Simulation summary

Within r2SCAN+rVV10, NaLi2Ni2N2 (Cmmm) is found to have a net spin moment of 0.0 μ_B/atom. MnP-type IrSi (Pnma) was studied in r2SCAN, where its net spin moment equals 0.0 μ_B/atom. Within r2SCAN, NbAs (P-6m2) is found to have a net spin moment of 0.0 μ_B/atom. delafossite CoPdO2 (R-3m) was studied in r2SCAN+rVV10, where its net spin moment equals 0.0 μ_B/atom. Pd3Si (#140) was studied in PBEsol, where its net spin moment equals 0.0 μ_B/atom. B11 TiAg (P4/nmm) was studied in PBEsol, where its net spin moment equals 0.0 μ_B/atom. Within r2SCAN+rVV10, RbSn2I2F (#164) is found to have a net spin moment of 0.0 μ_B/atom. Within PBEsol, Mg2NbRhH4 (#123) is found to have a net spin moment of 0.0 μ_B/atom. Within r2SCAN, K2PdH2 (#139) is found to have a net spin moment of 0.0 μ_B/atom. Within r2SCAN+rVV10, Li2CaC6P (P3m1) is found to have a net spin moment of 0.0 μ_B/atom. HgTeF6 (#146) was studied in r2SCAN+D4, where its net spin moment equals 0.0 μ_B/atom. Within rev-vdW-DF2, InI (#63) is found to have a net spin moment of 0.0 μ_B/atom. Sr4Au3 (#220) was studied in r2SCAN, where its net spin moment equals 0.0 μ_B/atom. TlPd2S3 (#166) was studied in r2SCAN+rVV10, where its net spin moment equals 0.0 μ_B/atom. Na2LiBi (#160) was studied in r2SCAN+rVV10, where its net spin moment equals 0.0 μ_B/atom. Within r2SCAN, K2Zr3OF12 (#166) is found to have a net spin moment of 0.0 μ_B/atom. Within r2SCAN+rVV10, TlLaS2 (#166) is found to have a net spin moment of 0.0 μ_B/atom. RbH2PO4 (#1) was studied in HSE06, where its net spin moment equals 0.0 μ_B/atom. Within r2SCAN+rVV10, TaC2O4 (#12) is found to have a net spin moment of 0.0 μ_B/atom. Within HSE06+D3, NaLiS (P4/nmm) is found to have a net spin moment of 0.0 μ_B/atom. Within r2SCAN+U, Cs2KCoF6 (#225) (remark: the magnetic order is undecided) is found to have a net spin moment of 0.4 μ_B/atom. Within r2SCAN+rVV10, Mg2SbI (#166) is found to have a net spin moment of 0.0 μ_B/atom. ZrNb (#129) was studied in r2SCAN, where its net spin moment equals 0.0 μ_B/atom. Within r2SCAN+rVV10, HfPdGe (F-43m) is found to have a net spin moment of 0.0 μ_B/atom. Nb2Se3 (#11) was studied in r2SCAN, where its net spin moment equals 0.0 μ_B/atom. Zn3Mo4S8Cl6 (#149) was studied in r2SCAN+rVV10, where its net spin moment equals 0.0 μ_B/atom. LiMgCuSi2 (I-4m2) was studied in r2SCAN, where its net spin moment equals 0.0 μ_B/atom. Within HSE06+D3, P4S (#38) is found to have a net spin moment of 0.0 μ_B/atom. LiYAl2 (#123) was studied in r2SCAN, where its net spin moment equals 0.0 μ_B/atom. Within r2SCAN, CaLa4Ni2N3 (#38) is found to have a net spin moment of 0.0 μ_B/atom. Within r2SCAN+rVV10, Cs2HfSe3 (Cmcm) is found to have a net spin moment of 0.0 μ_B/atom. Within HSE06+D3, MoSe2 (#187) is found to have a net spin moment of 0.0 μ_B/atom.